When one triplet O2 molecule in Al2SiO5 in the amorphous state (static structure, most stable location in one simulation box, center-to-nearest-atom distance in undisturbed glass: 2.72 Å, shortest contact: O···Al 2.67 Å) is calculated with r2SCAN+rVV10 (remark: a learned potential made the glass; the search can miss sites where the gas takes an electron or reacts), the highest harmonic frequency from the guest-only partial Hessian is 1620 1/cm, the 2nd highest guest harmonic frequency in the frozen-host approximation is 170 1/cm, the 3rd highest guest harmonic frequency in the frozen-host approximation is 110 1/cm, the 4th highest harmonic eigenfrequency of the guest with the glass immobilised is 100 1/cm and the 5th highest harmonic eigenfrequency of the guest with the glass immobilised is 70 1/cm.
We ran rev-vdW-DF2 with spin-orbit coupling on MoSSe on MoSe2 (bilayer, AbA CbC, S-Mo-Se bottom to top) (stacking order: bottom → top, anions: uppercase, in-plane lattices: strained to match) (remark: not checked against measurements) and found that its K-point valence band edge referenced to the upper vacuum level is -4.781 eV, its VBM weight on layer 1 from the bottom is 99 %, its VBM weight on layer 2 from the bottom is 1 %, its CB edge position (K point) vs. top vacuum level is -4.011 eV, its layer-projected weight of the conduction band minimum (CBM) on layer 1 from the bottom is 0.00 % and its layer-projected weight of the conduction band minimum (CBM) on layer 2 from the bottom is 100 %.
We ran rev-vdW-DF2 on an adlayer of NO on Mo(111) (1.2 nm² cell) (remark: the surface itself rearranges; at best metastable in rev-vdW-DF2; a forced packing, past saturation) and found that its average binding energy per adsorbate at 17.5 per nm², with negative meaning bound is -2.19 eV.
We ran DD-r2SCAN on Al replacing Hf (Al_{Hf}) in monoclinic hafnia [No. 14] (spin-polarized, total moment 2 μB at charge state +1 and 1 μB at charge state 0) (remark: the same atoms are lower as another defect; the host also self-traps holes; such values missed their lab check) and found that its E_opt (vertical), hole photoionization to the valence band from charge +1 is 2.27 eV.
When an In atom (bonded to 4 O at 2.04 to 2.10 Å) in a-InGaZnO4 at a low density of 5.24 g/cm³ (defect-free, melt-quenched sample 8) is calculated with HSE06 on r2SCAN geometries (remark: such values missed their lab check, which had only other elements; a learned potential made the glass), the indium-115 quadrupolar coupling C_Q is -219 MHz.
When the band of the C-H stretch of CH bonded to two C and Hf (the higher in wavenumber of 2 such; 4 modes per cell) at the reacting site after the step O-H* + Hf(MeCp)2Me(OMe) → O-Hf(MeCp)2(OMe)* + CH4 on hydroxylated alpha-Al2O3 (0001) carrying 15.3 × 10¹⁴ bridging OH/cm² (slab model with a cell area of 1.4 nm²) is calculated with GGA-PBEsol (remark: the product may have lower forms), the ⟨d⟩ of the stretching bonds is 1.092 Å.
When an O-O dimer formed by self-trapped holes (peroxide, defect charge +2) in an amorphous oxide with cation ratio In:Ga:Zn = 2:1:1 (arithmetic mean over sites at the VB maximum) is calculated with r²SCAN (remark: a learned potential made the glass; not checked against measurements, and a related check on crystals missed), the E_c − ε(+2/0) is 1.22 eV and the ε(+2/0) − E_v is 0.01 eV.
When the reaction Si-H* + MoO2Cl2 → Si-Cl* + MoHO2Cl (ligand's swap with surface hydrogen) on 2×1-reconstructed Si(100) with each dimer atom terminated by one H (1.18 nm² simulation cell) is calculated with rev-vdW-DF2//r2SCAN+rVV10 (remark: not checked against measurements), the adsorption energy prior to reaction, negative for binding is -0.38 eV, the reaction energy after desorption of the gaseous product, relative to the separated reactants is 0.50 eV, the E_rxn with the gaseous product still adsorbed, relative to the separated reactants is 0.08 eV and the energy of desorption of the gaseous product is 0.41 eV.
When the sublimation Al2(C7H10F6NO2)2(Me)4(s) → Al2(C7H10F6NO2)2(Me)4(g) (C7H10F6NO2 has SMILES COCCNCC([O-])(C(F)(F)F)C(F)(F)F) (molecular solid, P21/c, 2 f.u. per primitive cell, assumed isostructural with the indium analogue) is calculated with rev-vdW-DF2 (remark: this method missed its lab check on differences between like compounds), the ZPE correction to the sublimation energy is -4.0 kJ/mol.
We ran ωB97M-V//ωB97X-D3(BJ) on gaseous Mn(EtCp)2⁺ (triplet, cation of: bis(ethylcyclopentadienyl)manganese) and found that its E_elec(S = 2) − E_elec(S = 1) is 0.35 eV.
We ran HSE06 on r2SCAN+rVV10 geometries on a freestanding Hf0.5Zr0.5O2 membrane with (101) faces and 5 cation layers, derived from the monoclinic P21/c polymorph (interleaved Hf and Zr atomic planes, adsorbate-free) (remark: this method missed its lab check; the k-mesh can miss a band edge) and found that its ionisation energy I from bulk E_v at the face with higher E_vac is 8.02 eV and its ionisation energy from the bulk band edge (face with the lower vacuum level) is 7.27 eV.
When the initial uptake of MoOCl4 after the inhibitor (dimethylamino)trimethylsilane (100 Pa; a full layer wherever it stays) on bare TiN(100) vs. a-SiO2, σ(OH) = 4.1 nm⁻² (partial pressure of the precursor: 10 Pa) is calculated with transition-state theory on optB88-vdW//r2SCAN+rVV10 (no better than guessing on published processes) (remark: r2SCAN+rVV10 missed its lab check on sticking probabilities; first steps on ideal surfaces, not a film's selectivity; one patch of a glass that a learned potential made; the slab has a lower form; this approach missed its lab check on selectivity), the log10 of the uptake rate on TiN(100) over that on SiO2 at 250 °C is 17.4.
We ran ωB97X-D3(BJ) on gaseous Sr(allyl)⁺ (singlet, cation of: (allyl)strontium) and found that its ZPE is 1.871 eV.
We ran B2GP-PLYP-D3(BJ)//ωB97X-D3(BJ) on gaseous SbHBr (name: bromohydridoantimony) (remark: not checked against measurements) and found that its first vertical ionization energy is 8.31 eV, its adiabatic ionization potential is 8.28 eV, its vertical first electron affinity is 1.48 eV, its EA_ad is 1.64 eV and its first VDE of the corresponding monoanion is 1.67 eV.
When Ru on N's site in Mo2N [I41/amd] (rich limits set by the pure elements or spontaneous vacancies, ignoring other compounds) is calculated with optB86b-vdW on r2SCAN geometries (remark: not checked against measurements; the host's order may not be its lowest; the perfect host can distort, which makes this less sure), the dissolution energy of Ru from bulk Ru (Mo-rich) is 5.84 eV and the dissolution energy of Ru from bulk Ru (N-rich) is 6.34 eV.
When a surface Mg atom (bonded to 5 O; level with the surface's top heavy atom; one of 16 alike) of clean MgO(100) slab is calculated with r2SCAN ΔSCF on r2SCAN+rVV10 geometries (remark: its calibration, in a metal, may not carry over), the magnesium 2p3/2 ionisation energy referred to the vacuum level and calibrated against one measured line is 53.87 eV.
When Ge-Si bond oxidation in SiGe (modeled as a Ge(GeH3)2(OH)-SiH3 cluster) by peracetic acid (PAA) in aqueous solution (reactants plus 3 explicit H2O, etchant conc. 1 M, multistep oxidative route) is calculated with ωB97M-V/C-PCM//B3LYP-D4 (remark: this method missed its lab check; the vibrations don't confirm a saddle), the ΔG of TS1 for Si-O bond formation at 25 °C with respect to the separate reactants is 79.0 kJ/mol.
When a single Co adatom on 3% biaxially tensile-strained Cu(100) is calculated with r2SCAN+rVV10 (remark: not checked against measurements), the ΔE_hop, easy direction is 0.692 eV and the exchange diffusion barrier with a surface atom is 0.627 eV.
We ran r2SCAN-D4//ωB97X-D3(BJ) on dissociative electron attachment to gas-phase GaCl2(OSiH3) forming SiH3O⁻ and GaCl2 (remark: not checked against measurements) and found that its thermochemical threshold at 0 K is 1.08 eV.
When the reaction [CHO2]* + MoO2Cl2 → Cl* + [CHO2]MoO2Cl at a full inhibitor layer of HCOOH (bound by HCOOH + NH2* → CHO2* + NH3; 4.3 per nm²) on amorphous Si3N4 film surface with NH2 and NH site densities of 4.3 and 4.3 nm⁻², respectively (1.16 nm² slab cell, gas phase at 10 Pa) is calculated with transition-state theory on optB88-vdW//r2SCAN+rVV10 (remark: not checked against measurements; from a constrained structure, not a true saddle; its edge-sharing tetrahedra may be unusually reactive; one patch of a glass that a learned potential made; the slab has a lower form; with estimated vibrations), the log10 of the net rate per site in s⁻¹ at 250 °C, ignoring competing reactions is 0.3, the log10 of the net rate per site in s⁻¹ at 400 °C, ignoring competing reactions is 1.1 and the log10 of the net rate per site in s⁻¹ at 550 °C, ignoring competing reactions is 1.4.
We ran transition-state theory on HSE06-D3(BJ)//r2SCAN+rVV10 on the reaction C2H3O2* + H2O → AcOH + OH* at a full inhibitor layer of acetic acid (bound by AcOH + OH* → C2H3O2* + H2O; 3.4 per nm²) on a-SiO2 with an OH site density of 4.1 sites/nm² (1.45 nm² slab cell, gas phase at 10 Pa) (remark: r2SCAN+rVV10 missed its lab check on layers' densities and losses; one patch of a glass that a learned potential made; the slab has a lower form) and found that its −k_B d ln k_des/d(1/T) of the gaseous product at 250 °C is 0.54 eV and its log10 k_des (k_des in s⁻¹) for the gaseous product at 250 °C is 11.2.
We ran HSE06 on r2SCAN geometries on an O atom (bonded to 3 In and 1 Zn at 2.01 to 2.20 Å) in a-In–Ga–Zn–O with cation ratio In:Ga:Zn = 2:1:2 (defect-free, melt-quenched sample 2) (remark: such values missed their lab check; a learned potential made the glass) and found that its electric quadrupole coupling constant C_Q of the O-17 nucleus is 0.86 MHz.
We ran LAK on YNi12B6 [No. 166] (r2SCAN lattice parameters and atomic positions) and found that its ρ₀λ product along a (constant mean free path approximation) is 14.6 ×10⁻¹⁶ Ω m², its c-axis ρ₀λ figure of merit in the constant-mean-free-path approximation is 12.2 ×10⁻¹⁶ Ω m² and its ratio λ/⟨σ⟩ of mean free path to direction-averaged conductivity (constant λ) is 13.7 ×10⁻¹⁶ Ω m².
When high-pressure monoclinic niobium trisulfide (r2SCAN-relaxed structure, b < a < c) is calculated with r2SCAN+SOC (remark: without dispersion, so weakly bound layers or chains may lie too far apart), the ratio λ/⟨σ⟩ of mean free path to direction-averaged conductivity (constant λ) is 66.9 ×10⁻¹⁶ Ω m².